Calculations on an O atom (bonded to 1 In, 1 Ga and 2 Zn; 3.38 Å from the defect) at interstitial H (charge -1; as a hydroxyl; nearest metals Ga at 2.4 Å, In at 2.6 Å, Ga at 2.7 Å, Ga at 2.9 Å and Zn at 3.1 Å) in melt-quenched amorphous InGaZnO4 (quench rate 3 K/ps) with r²SCAN (remark: such values missed their lab check; a learned potential made the glass; metals trap two of the electrons, and in HSE06 such forms are almost never as stable as charge +1) yield a C_Q(¹⁷O) of 1.54 MHz and a quadrupolar asymmetry of 0.18.